Calculations on the band of the O-H stretch of weakly hydrogen-bonded OH bonded to Si (the lower in wavenumber of 2 such; one mode per cell) at the reacting site before the step O-SiMe3* + AlMe3 → O-AlMe2* + SiMe4 (earlier: SiMe3(NMe2) binds at O-H and loses NMe2 as HNMe2) on hydroxylated α-cristobalite SiO2(101) (single silanols, 4.9 OH/nm²) (1.6 nm² per periodic cell) with r²SCAN+rVV10 yield a mean bond distance of the stretching bonds of 0.968 Å, an axial component of the bond's Cartesian interatomic force constant of 47.1 eV/Å² and a H···O hydrogen-bond length of 2.34 Å.